Calculated properties

With r²SCAN+rVV10, we obtain for atomic silicon (one atom) on a pristine freestanding monolayer h-BN nanosheet (where it lands) (remark: within the noise) a harmonic wavenumber of the guest with the sheet held still (2nd highest mode) of 93 cm-1 and a harmonic wavenumber of the guest with the sheet held still (3rd highest mode) of 92 cm-1.